Calculations on triclinic C13H7ClN2O2 in P-1 with r2SCAN+rVV10 yield an atomic volume of 10.4 Å³ per atom. Calculations on Cr5As in C2/m with DFT-r2SCAN yield an atomic volume of 14.1 Å³ per atom. Calculations on La3Ni2Ag2Si4 in Immm with DFT-r2SCAN yield an atomic volume of 20.1 Å³ per atom. Calculations on monoclinic IrTl2I2Br4 in C2/m with r2SCAN+rVV10 yield an atomic volume of 31.2 Å³ per atom.